We ran MACE-MPA-0 (machine-learned potential) on CuCo6 (C2/m, #12) and found that its K_0 is 191 GPa.